Calculated properties

- IrSi [Pnma], 0.2 at% Ir above stoichiometry: PBEsol + dilute-defect thermodynamics (remark: the same calculation in r2SCAN missed its lab check on diffusion in compounds; the perfect crystal would probably distort at 0 K; a lower path may exist; the crystal distorts easily, so it may depend on the cell; may not be converged with the cell's size) effective activation energy of Ir vacancy diffusion along the c axis at 300 °C (formation + migration) 5.77 eV, effective activation energy of Si vacancy diffusion along the c axis at 300 °C (formation + migration) 2.69 eV, total effective activation energy Qc for diffusion parallel to the c axis by the Ir antisite/vacancy defect pair at 300 °C, sum of formation and migration terms 2.27 eV, total effective activation energy Qc for diffusion parallel to the c axis by the Si antisite/vacancy defect pair at 300 °C, sum of formation and migration terms 10.75 eV, effective activation energy for divacancy-mediated diffusion along the c axis at 300 °C (formation + migration) 5.17 eV, Q_eff (Ir interstitial, ∥ c, 300 °C), formation plus migration 3.08 eV